First-principles data

a film of LaLuO3(100) on Na2S5(110) was studied in r2SCAN+rVV10, where its separation work equals 0.654 J/m2, its shortest interatomic distance across the interface equals 2.13 Å and its interfacial dipole energy equals 0.827 eV.
Within r2SCAN+rVV10, Pm-3m CoAl(110) on P63/mmc PdTe(10-10) is found to have a separation work of 2.35 J/m2, a shortest interatomic distance across the interface of 2.42 Å and a V_CPD of 0.0199 eV.
Within r2SCAN+rVV10, a film of ErMg(100) on TiC(100) is found to have a separation work of 2.36 J/m2, a shortest interatomic distance across the interface of 2.35 Å and a V_CPD of -1.54 eV.
a film of tetragonal ZrO2(001) on BaSnO3(100) was studied in r2SCAN+rVV10, where its separation work equals 1.65 J/m2, its shortest interatomic distance across the interface equals 1.99 Å and its interfacial dipole energy equals 0.819 eV.
Fm-3m Cu(100) on Pm-3n Nb3Pt(110), fit 4 was studied in r2SCAN+rVV10, where its separation work equals 3.97 J/m2, its shortest interatomic distance across the interface equals 2.62 Å and its V_CPD equals 0.545 eV.
Within r2SCAN+rVV10, a film of AgCu2PS4(010) on GeSb2Te4(0001) is found to have a separation work of 0.276 J/m2, a shortest interatomic distance across the interface of 3.52 Å and an interfacial dipole energy of 0.0531 eV.
Within r2SCAN+rVV10, a film of RbTmO2(10-14) on MoSe2(0001), fit 2 is found to have a separation work of 0.364 J/m2, a shortest interatomic distance across the interface of 3.34 Å and an interfacial dipole energy of -0.759 eV.
a film of Sm2O2S(0001) on ZnO(0001)A was studied in r2SCAN+rVV10, where its separation work equals 1.87 J/m2, its shortest interatomic distance across the interface equals 1.99 Å and its interfacial dipole energy equals 0.975 eV.
Within r2SCAN+rVV10, a film of Rh2P(100) on tetragonal BaTiO3(100) (remark: this method failed a lab check: work of separation) is found to have a separation work of 3.11 J/m2.
Within r2SCAN+rVV10, a film of Ge(111) on CrGeTe3(0001) is found to have a separation work of 0.616 J/m2, a shortest interatomic distance across the interface of 3.31 Å and an interfacial dipole energy of 0.417 eV.
Within r2SCAN+rVV10, Fd-3m ZnGa2O4(110) on Pmc21 ScAlN2(010) [wurtzite (10-10)] is found to have a separation work of 2.47 J/m2, a shortest interatomic distance across the interface of 1.85 Å and an interfacial dipole energy of 2.30 eV.
a film of tetragonal BaTiO3(100) on MgMoN2(10-12) was studied in r2SCAN+rVV10, where its separation work equals 1.92 J/m2 and its shortest interatomic distance across the interface equals 1.85 Å.